First-principles data

Task: estimate the DD-RSH-CAM + a hydrogenic model with r²SCAN's band mass result for Be on Al's site in CuAu-ordered GaAlAs2 in P-4m2 (an ordered alloy) (remark: this method missed its lab check).
Answer: (0/−1) charge transition level above the VBM 0.04 eV and (0/−1) charge transition level below the CBM 1.99 eV